Simulation summary

crystal; symmetry; theory; calculated density [g/cc]; decomposition energy ΔE_d (compound minus competing phases) [meV/atom]; atomization energy per atom [eV/atom]; N(E_F) [per eV per atom]
La2TcFeSi2; P-4m2; r²SCAN; 6.36; 45; 5.23; 0.50